Calculated properties

BePdI₄ (space group Ibam), beryllium-site lithium (LiBe) / derived from HSE06, and from the study of a defect (r2SCAN+rVV10, against HSE06's band edges, with one trapped carrier's self-interaction removed) / ΔE between dopant acceptor level E_A and nearest band edge 0.90 eV
MgC₂ (magnesium dicarbide) (space group P4₂/mnm), magnesium-site sodium (NaMg) / derived from HSE06, and from the study of a defect (r2SCAN, against HSE06's band edges) / ΔE between dopant acceptor level E_A and nearest band edge 0.80 eV
ZnAlON (space group P4₁), aluminum-site beryllium (BeAl) / derived from HSE06, and from the study of a defect (r2SCAN, against HSE06's band edges, with one trapped carrier's self-interaction removed) / ΔE between dopant acceptor level E_A and nearest band edge 1.10 eV
RbGeON (space group Ima2), germanium-site gallium (GaGe) / derived from HSE06, and from the study of a defect (r2SCAN, against HSE06's band edges, with one trapped carrier's self-interaction removed) / ΔE between dopant acceptor level E_A and nearest band edge 1.44 eV
GeS₂ (germanium disulphide) (space group P2₁/c), germanium-site gallium (GaGe) / derived from HSE06, and from the study of a defect (r2SCAN+rVV10, against HSE06's band edges, with one trapped carrier's self-interaction removed) / ΔE between dopant acceptor level E_A and nearest band edge 0.98 eV
KAgZnSiO₄ (space group Pc), silicon-site boron (BSi) / derived from HSE06, and from the study of a defect (r2SCAN, against HSE06's band edges, with one trapped carrier's self-interaction removed) / ΔE between dopant acceptor level E_A and nearest band edge 1.57 eV
TlAgCd₂As₂Se₆ (space group I-42m), arsenic-site germanium (GeAs) / derived from HSE06, and from the study of a defect (r2SCAN+rVV10, against HSE06's band edges, with one trapped carrier's self-interaction removed) / ΔE between dopant acceptor level E_A and nearest band edge 0.55 eV
Na₄Ag₄GaAl₇O₁₆ (space group P1), aluminum-site beryllium (BeAl) / derived from HSE06, and from the study of a defect (r2SCAN, against HSE06's band edges, with one trapped carrier's self-interaction removed) / ΔE between dopant acceptor level E_A and nearest band edge 1.55 eV
CuGaSiTe₄ (space group I-4), tellurium-site antimony (SbTe) / derived from HSE06, and from the study of a defect (r2SCAN, against HSE06's band edges) / ΔE between dopant acceptor level E_A and nearest band edge 0.49 eV
Sr10PbBi4HfO24 (space group P-1), Na on Sr's site / derived from HSE06, and from the study of a defect (r2SCAN, against HSE06's band edges) / ΔE between dopant acceptor level E_A and nearest band edge 1.03 eV
paraelectric antimony sulphoiodide, antimony-site tin (SnSb) / derived from HSE06, and from the study of a defect (r2SCAN+rVV10, against HSE06's band edges, with one trapped carrier's self-interaction removed) / ΔE between dopant acceptor level E_A and nearest band edge 0.71 eV
Ba₃Ca₄H₁₂Cl₂ (space group P-6), calcium-site sodium (NaCa) / derived from HSE06, and from the study of a defect (r2SCAN, against HSE06's band edges) / ΔE between dopant acceptor level E_A and nearest band edge 1.71 eV
Ca₁₂Ga₈Al₃Si₁₂AsN₃₆ (space group P1), silicon-site boron (BSi) / derived from HSE06, and from the study of a defect (r2SCAN, against HSE06's band edges) / ΔE between dopant acceptor level E_A and nearest band edge 1.55 eV
La₃VO₇ (space group Pnma), lanthanum-site calcium (Ca_La) / derived from HSE06, and from the study of a defect (r2SCAN, against HSE06's band edges) / ΔE between dopant acceptor level E_A and nearest band edge 1.04 eV